{"formula": "Ba₂BiSe₄ (barium bismuth selenide)", "sg": "Pbam", "xc": "r2SCAN+rVV10", "centre of gravity of the occupied Se 4p states with respect to the Fermi energy [eV]": -1.46}
{"formula": "Na₂Cu₂SnS₄ (sodium copper tin sulfide)", "sg": "C2/m", "xc": "r²SCAN", "centre of gravity of the occupied S 3p states with respect to the Fermi energy [eV]": -3.64}
{"formula": "Cr₂GeTe₆", "sg": "P-31m", "xc": "r2SCAN+rVV10", "centre of gravity of the occupied Te 5s states with respect to the Fermi energy [eV]": -11.11, "per-atom electron population of the occupied Te(5p) states": 4.2, "centre of gravity of the occupied Te 5p states with respect to the Fermi energy [eV]": -2.72}
{"formula": "Zr₄GeC₃", "sg": "P6₃/mmc", "xc": "r²SCAN", "centre of gravity of the occupied C 2p states with respect to the Fermi energy [eV]": -3.15}
{"formula": "intermetallic LaMgBi₂", "sg": "P4/nmm", "xc": "r2SCAN+rVV10", "centre of gravity of the occupied Bi 6p states with respect to the Fermi energy [eV]": -2.95}
{"formula": "Na₂Sn₃Te₆ (sodium tin telluride)", "sg": "C2/m", "xc": "r2SCAN+rVV10", "centre of gravity of the occupied Te 5p states with respect to the Fermi energy [eV]": -2.41}
{"formula": "Nb₃SiTe₆", "sg": "Pnma", "xc": "r2SCAN+rVV10", "centre of gravity of the occupied Te 5p states with respect to the Fermi energy [eV]": -2.84}
{"formula": "EuCu₄As₂ (europium copper arsenide)", "sg": "R-3m", "xc": "r²SCAN", "centre of gravity of the occupied As 4s states with respect to the Fermi energy [eV]": -11.76, "per-atom electron population of the occupied As(4p) states": 4.0, "centre of gravity of the occupied As 4p states with respect to the Fermi energy [eV]": -3.87}
{"formula": "La₄SiSeS₂", "sg": "P2/m", "xc": "r2SCAN+rVV10", "centre of gravity of the occupied Se 4p states with respect to the Fermi energy [eV]": -4.11, "per-atom electron population of the occupied S(3p) states": 4.6, "centre of gravity of the occupied S 3p states with respect to the Fermi energy [eV]": -4.37}
{"formula": "Ba₂CaLaSe₄ (barium calcium lanthanum selenide)", "sg": "P2/m", "xc": "r2SCAN+rVV10", "centre of gravity of the occupied Se 4p states with respect to the Fermi energy [eV]": -3.90}
{"formula": "Tl₂Mn₂SbSe₆", "sg": "C2/m", "xc": "r2SCAN+rVV10", "centre of gravity of the occupied Sb 5s states with respect to the Fermi energy [eV]": -8.92, "per-atom electron population of the occupied Sb(5p) states": 2.5, "per-atom electron population of the occupied Se(4p) states": 4.6, "centre of gravity of the occupied Se 4p states with respect to the Fermi energy [eV]": -3.00}
{"formula": "EuNi6S8", "sg": "R-3", "xc": "r²SCAN", "centre of gravity of the occupied S 3p states with respect to the Fermi energy [eV]": -4.44}
{"formula": "intermetallic CaLa₂ScBi₄", "sg": "P2/m", "xc": "r2SCAN+rVV10", "centre of gravity of the occupied Bi 6s states with respect to the Fermi energy [eV]": -9.97, "per-atom electron population of the occupied Bi(6p) states": 4.0, "centre of gravity of the occupied Bi 6p states with respect to the Fermi energy [eV]": -1.41}
{"formula": "Y₄AsP₃", "sg": "Cmmm", "xc": "r²SCAN", "centre of gravity of the occupied P 3p states with respect to the Fermi energy [eV]": -2.24}
{"formula": "Y₅BiTe₄ (yttrium bismuth telluride)", "sg": "Immm", "xc": "r2SCAN+rVV10", "centre of gravity of the occupied Te 5s states with respect to the Fermi energy [eV]": -12.99, "per-atom electron population of the occupied Te(5p) states": 4.5, "centre of gravity of the occupied Te 5p states with respect to the Fermi energy [eV]": -4.69}
{"formula": "La3PSe2", "sg": "C2/c", "xc": "r2SCAN+rVV10", "centre of gravity of the occupied Se 4p states with respect to the Fermi energy [eV]": -4.30}